{"formula": "Ta3CoAu2Zn6", "sg": "Cmmm", "xc": "r2SCAN", "remark": "not the ground state", "bulk modulus B_0 [GPa]": 153}
{"formula": "Li5PSe", "sg": "P4/mmm", "xc": "PET-OMat-S (machine-learned potential)", "bulk modulus B_0 [GPa]": 40}
{"formula": "Ta6W5Nb", "sg": "Immm", "xc": "r2SCAN", "bulk modulus B_0 [GPa]": 244}
{"formula": "CdSbSe2Cl", "sg": "C2/m", "xc": "r2SCAN", "bulk modulus B_0 [GPa]": 28}
{"formula": "Mn2Ru4SiGe", "sg": "P4/mmm", "case": "fixed Mn2Co4SiGe cell", "xc": "r2SCAN", "bulk modulus B_0 [GPa]": 487}
{"formula": "LaCoAlGa", "sg": "Cmc21", "xc": "PET-OMat-S (machine-learned potential)", "bulk modulus B_0 [GPa]": 74}
{"formula": "MoCu5", "sg": "P-62m", "xc": "SevenNet-l3i5 (machine-learned potential)", "bulk modulus B_0 [GPa]": 169}
{"formula": "ordered Ti1.5Hf1.5V", "sg": "Immm", "xc": "MACE-MPA-0 (machine-learned potential)", "bulk modulus B_0 [GPa]": 95}
{"formula": "Mn2SiGe", "sg": "P21", "xc": "PBEsol", "bulk modulus B_0 [GPa]": 207}
{"formula": "MgHg2Te3", "sg": "Cc", "xc": "PBEsol", "bulk modulus B_0 [GPa]": 40}
{"formula": "Co2AlPb2", "sg": "P-3m1", "xc": "LDA", "bulk modulus B_0 [GPa]": 64}
{"formula": "Sr4PdCuZn2", "sg": "P-6m2", "case": "fixed Ba4PdCuZn2 cell", "xc": "rVV10", "bulk modulus B_0 [GPa]": 10}
{"formula": "Pd5GaP", "sg": "P4/mmm", "xc": "PBEsol", "bulk modulus B_0 [GPa]": 194}
{"formula": "Ta2MnPt9", "sg": "P4/mmm", "case": "on the lattice of Zr2MnPt9", "xc": "r2SCAN", "bulk modulus B_0 [GPa]": 224}
{"formula": "Ta6FeBi2", "sg": "P-62m", "xc": "MACE-MPA-0 (machine-learned potential)", "bulk modulus B_0 [GPa]": 176}
{"formula": "InGa2Al3Sb6", "sg": "R3", "xc": "PBEsol", "bulk modulus B_0 [GPa]": 51}
{"formula": "K2TeO2F4", "sg": "I4/m", "xc": "r2SCAN", "bulk modulus B_0 [GPa]": 19}
{"formula": "CrAl", "sg": "Fd-3m", "xc": "PBEsol", "bulk modulus B_0 [GPa]": 142}
{"formula": "V2Mn2FeAl", "sg": "Cmcm", "xc": "PET-OMat-S (machine-learned potential)", "bulk modulus B_0 [GPa]": 164}
{"formula": "La6Sb3PSe2", "sg": "C2/m", "xc": "MACE-MPA-0 (machine-learned potential)", "bulk modulus B_0 [GPa]": 58}
{"formula": "CdSnSTe", "sg": "P1", "xc": "PET-OMat-S (machine-learned potential)", "bulk modulus B_0 [GPa]": 19}
{"formula": "CdHg2SSe2", "sg": "Imm2", "xc": "Stillinger-Weber (force field)", "bulk modulus B_0 [GPa]": 56}
{"formula": "Cs2TiClBr5", "sg": "I4mm", "case": "on the lattice of Cs2HfClBr5", "xc": "PET-MAD-S 1.6 (machine-learned potential)", "bulk modulus B_0 [GPa]": 9}
{"formula": "double perovskite barium zinc tungstate", "xc": "PBEsol", "bulk modulus B_0 [GPa]": 143}